ordered Mg0.2Hg0.8S0.2Te0.8 (Imm2) by r2SCAN meta-GGA => cell volume per atom 33 A^3/atom